Computed values

We ran r2SCAN+rVV10 + harmonic transition-state theory on rescaled r2SCAN geometries and vibrations on Cl interstitial migration in NbAl3 (niobium trialuminide) in I4/mmm, tetragonal (easiest diffusion direction, lying in (001)) (remark: not checked against measurements; most of the impurity would be trapped at vacancies, so a measured diffusivity would be lower) and found that its log10 diffusivity (m²/s, T = 100 °C) is -16.1, its log10 diffusivity (m²/s, T = 400 °C) is -12.0, its log10 diffusivity (m²/s, T = 800 °C) is -10.1, its Arrhenius activation energy E_a of diffusion at 400 °C is 0.69 eV and its base-10 logarithm of the Arrhenius prefactor for diffusion in m²/s at 400 °C is -6.9.
We ran r2SCAN on r2SCAN+rVV10 geometries on an O atom (bonded to C and Hf; one of 3 alike) of intact adsorbed Hf(OMe)4 on F-terminated amorphous SiO2 (4.1 F nm⁻²) (surface coverage 0.69 nm⁻²) (remark: one small patch, and a learned potential made the glass; the surface is metastable, as it has a lower form; at best metastable, as a reacted form is lower) and found that its Q_Bader of O (ground state) is -1.24 e, its Bader charge on O in the core-hole state, including the charge of the hole is -0.70 e, its screening electrons gained by the adsorbate with the core hole (Bader count, which overstates charge transfer) is 0.10 and its range of initial-state O 1s core-level shifts among like atoms (max − min) is 0.14 eV.